Simulation summary

| compound | symmetry | method | result |
|---|---|---|---|
| MgMnVO₄ | C222₁, orthorhombic | r2SCAN+U | average volume of magnesium atoms by Bader partitioning 4.6 Å3; average volume of manganese atoms by Bader partitioning 11.7 Å3; average volume of vanadium atoms by Bader partitioning 6.9 Å3; average volume of oxygen atoms by Bader partitioning 13.3 Å3 |
| V₂Pd₈Sn | C2/m, monoclinic | r2SCAN | DOS at EF 0.74 per eV per atom |
| ZrIrSn | F4̄3m, cubic | r2SCAN | K0 152 GPa |
| Y₄PdZn₃ | P4/mmm, tetragonal | r2SCAN | absorptive part of the interband relative permittivity at 0.5 eV 38; absorptive part of the interband relative permittivity at 0.75 eV 40; absorptive part of the interband relative permittivity at 1 eV 29; absorptive part of the interband relative permittivity at 1.25 eV 19; absorptive part of the interband relative permittivity at 1.5 eV 15; absorptive part of the interband relative permittivity at 2 eV 13 |
| NaPd₃Ge₂ | Imma, orthorhombic | r2SCAN | absorptive part of the interband relative permittivity at 0.5 eV 38; absorptive part of the interband relative permittivity at 0.75 eV 27; absorptive part of the interband relative permittivity at 1 eV 35; absorptive part of the interband relative permittivity at 1.25 eV 22; absorptive part of the interband relative permittivity at 1.5 eV 19; absorptive part of the interband relative permittivity at 2 eV 15 |
| Sr₃Ni₂CmO₈ | Amm2, orthorhombic | HSE06 | theoretical energy gap 0.0 eV |
| FeSnRuO₆ | P4₂nm, tetragonal | r2SCAN+U | Fe 3d orbital occupancy per atom 5.6; iron 3d band centre (filled states only, Fermi level at zero) -6.28 eV; Sn 5s orbital occupancy per atom 0.6; tin 5s band centre (filled states only, Fermi level at zero) -7.29 eV; Sn 5p orbital occupancy per atom 0.8; tin 5p band centre (filled states only, Fermi level at zero) -4.95 eV |
| ScMgSn3 | Pbcm | r2SCAN | Sc 3d PDOS at EF (states/eV/Sc atom) 0.65; Sn 5s PDOS at EF (states/eV/Sn atom) 0.054; Sn 5p PDOS at EF (states/eV/Sn atom) 0.42 |
| C15H11NS | Cmc21 | r2SCAN+rVV10 | minimum carbon–hydrogen bond distance d_min 1.08 Å; shortest C–C distance 1.21 Å; minimum carbon–nitrogen bond distance d_min 1.35 Å; minimum carbon–sulfur bond distance d_min 1.76 Å |
| ordered Y₃GeTe₁.₅S₀.₅ | C2/m, monoclinic | r2SCAN+rVV10 | hyperbolic spectral bandwidth Δ(ħω) 0.13 eV; mean interband ε″ (800–2500 nm) 4.8 |
| Ag₃Hf₂F₁₄ | P1̄, triclinic | r2SCAN | K0 38 GPa |
| AlVMoO6 | P42nm | HSE06 | theoretical Eg^dir 1.81 eV |